Calculated properties

| Formula | Symmetry | System | Theory | E_vac − E_CBM [eV] |
|---|---|---|---|---|
| trigonal Ge2Sb2Se5 | P-3m1, trigonal | (01-13) facet, GeSbSe2-terminated, with Se beneath, from the bulk band edges | HSE06 | 4.01 |
| rhombohedral Ba4ZrO6 | R-3c, rhombohedral | (10-11) facet, Ba-terminated, with O beneath, from the bulk band edges | HSE06 | 0.02 |
| beta-Gd2B4O9 | - | (100) facet, O-terminated, with half a plane of B, O, Gd, O and 3 O beneath, from the bulk band edges | r2SCAN | 1.89 |
| monoclinic Bi2Te2O5(TeO3)2 | - | (001) facet, O-terminated, with half a plane of Te4O2 and O beneath, from the bulk band edges | HSE06 | 1.92 |
| CsAl(NH2)4 | P4/n | (101) surface, ending in H (out of 3 H) over 2 H (out of NH2), N, N (out of NH2), 2 H (out of 3 H) and H, from the bulk band edges | r2SCAN+rVV10 | 0.59 |
| rhombohedral Zn3GaAlSe6 | R3, rhombohedral | (11-20) facet, Zn-terminated, with Zn2Se3 beneath, from the bulk band edges | HSE06 | 3.83 |
| monoclinic SrSi(AsO4)2 | C2/m, monoclinic | (11-2) facet, O-terminated, with O beneath, from the bulk band edges | HSE06 | 3.52 |
| orthorhombic Zr3WN6 | Cmc2_1, orthorhombic | (110) facet, N-terminated, with ZrN beneath, from the bulk band edges | HSE06 | 3.32 |
| LaSi2P6 | Cmc21 | (110) surface, ending in 2 P over SiP2, from the bulk band edges | r2SCAN | 4.07 |
| orthorhombic Ba2HgS3 | Pnma, orthorhombic | (001) facet, Hg-terminated, with S beneath, from the bulk band edges | r2SCAN+rVV10 | 3.98 |
| orthorhombic Hg(OH)F (mercury(II) hydroxide fluoride) | P2_12_12_1, orthorhombic | (001) facet, OHF-terminated, with Hg beneath, from the bulk band edges | HSE06 | 4.37 |
| tetragonal AgBiCr2O8 | I-4, tetragonal | (112) facet, O-terminated, with O and O beneath, from the bulk band edges | r2SCAN | 5.56 |